Calculated properties

| Formula | Symmetry | Method | Smallest first-neighbour distance of titanium [Å] | Distance from titanium to the furthest atom in its first coordination sphere [Å] |
|---|---|---|---|---|
| zirconium titanium tin telluride (ZrTiSn$_{2}$Te$_{8}$) | P2/m, no. 10 | PBE+D3(BJ) | 2.745 | 2.779 |
| TiSe$_{2}$O$_{6}$ | P2$_{1}$/c, no. 14 | PBE | 1.943 | 1.984 |
| titanium vanadium oxide (TiVO$_{4}$) | Cm, no. 8 | PBE | 1.770 | 2.165 |
| titanium nickel cobalt silicide (TiNiCo$_{2}$Si$_{2}$) | P2$_{1}$/c, no. 14 | PBEsol | 2.573 | 2.767 |
| Ti3Te4 | C2/m | PBE | 2.718 | 3.428 |
| ZrTiSiGe | Pm, no. 6 | PBEsol | 2.572 | 2.904 |
| titanium vanadium oxide (Ti$_{3}$VO$_{8}$) | Cm, no. 8 | PBE | 1.857 | 2.121 |
| TiSn$_{2}$Si$_{3}$O$_{12}$ | P2, no. 3 | PBEsol | 1.796 | 1.806 |